Al(100) (Fm-3m)/Sr2ZnN2(001) (I4/mmm) stack | r2SCAN+rVV10 (remark: this method failed a lab check: work of separation) | W_sep: 0.966 J/m^2
Al(111) (Fm-3m)/SrSn(010) (Cmcm) stack | r2SCAN+rVV10 | W_sep: 1.00 J/m^2 | closest atomic contact across the interface: 3.08 Å | CPD: 2.03 eV
Pt2Si(100) (I4/mmm)/TaN(100) (Fm-3m) stack | r2SCAN+rVV10 | W_sep: 2.59 J/m^2 | closest atomic contact across the interface: 2.56 Å | CPD: 2.25 eV
NiSi2(111) (Fm-3m)/Cu2O(111) (Pn-3m) stack | r2SCAN+rVV10 (remark: this method failed a lab check: work of separation) | W_sep: 2.15 J/m^2
Sr2TiO4(001) (I4/mmm)/LaOF(100) (P4/nmm) stack, fit 2 | r2SCAN+rVV10 | W_sep: 1.47 J/m^2 | closest atomic contact across the interface: 2.39 Å | dipole potential step across the interface: -0.544 eV
CuMnAs(100) (P4/nmm)/SrZn2As2(0001) (P-3m1) stack | r2SCAN+rVV10 (remark: this method failed a lab check: work of separation) | W_sep: 1.27 J/m^2
Ag(100) (Fm-3m)/Cu3NbS4(100) (P-43m) stack, fit 4 | r2SCAN+rVV10 (remark: this method failed a lab check: work of separation) | W_sep: 0.994 J/m^2
KInTe2(110) (I4/mcm)/LuNbO4(22-1) (C2/c) stack | r2SCAN+rVV10 | W_sep: 0.349 J/m^2 | closest atomic contact across the interface: 2.59 Å | dipole potential step across the interface: -1.30 eV